B82-Zr2Al
functional: r2SCAN
calculated band gap Eg: 0.00 eV
measured: Zr2Al (phase not stated): band gap 0 eV (metallic, no gap)